Calculated properties

According to r2SCAN+rVV10, Si0.5Ge0.5(100), with OH on each dimer's Si and H on its Ge, on alternate sides of the row, after replacing 0.8 OH per nm² by Cl (simulation cell with a 1.23 nm² cross-section parallel to the surface) (remark: from a provisional projection; one random arrangement of the alloy) has a mean ICOHP of the intact back bonds to Ge, Si before the modification (surface Ge bonded to 1 Cl of the added atoms) of -5.14 eV and a mean ICOHP of the intact back bonds to Ge, Si after the modification (surface Ge bonded to 1 Cl of the added atoms) of -5.16 eV.